Computed values

At the r2SCAN+D3(BJ) level, a 2D sheet of monoclinic Hf3SSe3Te2 (Cm, #8) (layer count 2) shows an ionization potential (IP) of 5.10 eV.

According to rev-vdW-DF2, tetragonal SrAgSF(100) (P4/nmm, #129) (8.1 Å thick layer) has an ionization potential (IP) of 4.06 eV.

At the PBEsol+D3 level, ilmenite KSbO3(10-11) (18.2 Å thick layer) shows an ionization potential (IP) of 4.40 eV.

According to PBE+D3, a sheet of InTe (P-6m2) (1 layer) has an ionization potential (IP) of 5.47 eV.

At the GGA-PBE level, the (001) surface of monoclinic HfO2 (P21/c) (13.2 Å film) shows an ionization potential (IP) of 7.04 eV.

At the GGA-PBE level, the (11-20) surface of InGaPSb (R3m) (4.3 Å film) shows an ionization potential (IP) of 5.20 eV.

At the PBEsol+D3(BJ) level, a sheet of Bi3Sb3Se8S shows an ionization potential (IP) of 5.67 eV.

At the r2SCAN+rVV10 level, a 2D sheet of orthorhombic WMoSe4 (Pmmn, #59) (layer count 2) shows an ionization potential (IP) of 5.23 eV.